Computed values

Task: estimate the r2SCAN+rVV10 result for NdPuSbI2 (P3m1).
Answer: shortest Nd–Sb bond length 3.12 Å, shortest Pu–Sb bond length 3.12 Å, shortest Pu–I bond length 3.21 Å and shortest Nd–I bond length 3.23 Å

Task: estimate the DFT (r2SCAN) result for Mg4AgIn7 (C2/m).
Answer: minimum In–In interatomic distance 3.11 Å, shortest Mg–Ag bond length 3.11 Å and shortest Mg–In bond length 3.11 Å

Q: What does DFT (r2SCAN) give for orthorhombic KCaP3O9 (Pnma)?
A: The shortest P–O bond length is 1.47 Å, the shortest Ca–O bond length is 2.27 Å and the shortest K–O bond length is 2.83 Å.

Task: estimate the DFT (r2SCAN) result for orthorhombic La2PtSn4 (Amm2).
Answer: shortest Pt–Sn bond length 2.61 Å, minimum Sn–Sn interatomic distance 2.89 Å and shortest La–Sn bond length 3.34 Å

Q: What does r2SCAN+U give for tetragonal La2CuTi3O10 (I-4m2)?
A: The shortest Ti–O bond length is 1.79 Å, the shortest Cu–O bond length is 1.99 Å and the shortest La–O bond length is 2.50 Å.

Task: estimate the DFT (r2SCAN) result for orthorhombic Sc5Sb3 (Pnma).
Answer: shortest Sc–Sb bond length 2.85 Å

Q: What does r2SCAN+rVV10 give for trigonal RbTlCaCl6 (P312)?
A: The shortest Tl–Cl bond length is 2.61 Å, the shortest Ca–Cl bond length is 2.73 Å and the shortest Rb–Cl bond length is 3.24 Å.

Task: estimate the DFT (r2SCAN) result for tetragonal Ba2ScPt4Sn3 (P-4m2).
Answer: shortest Pt–Sn bond length 2.70 Å, shortest Sc–Pt bond length 2.75 Å and shortest Ba–Pt bond length 3.54 Å

Task: estimate the DFT (r2SCAN) result for trigonal Fe2Ni (P-3m1).
Answer: shortest Fe–Ni bond length 2.51 Å

Q: What does DFT (r2SCAN) give for monoclinic W4Mo3 (C2/m)?
A: The minimum Mo–Mo interatomic distance is 2.73 Å and the shortest W–Mo bond length is 2.73 Å.

Q: What does DFT (r2SCAN) give for CeAg2Sc2S6 (C2/m)?
A: The shortest Ag–S bond length is 2.53 Å, the shortest Sc–S bond length is 2.59 Å and the shortest Ce–S bond length is 2.71 Å.

Task: estimate the r2SCAN+U result for BiNiO4 (I41md).
Answer: shortest Ni–O bond length 1.90 Å and shortest Bi–O bond length 2.08 Å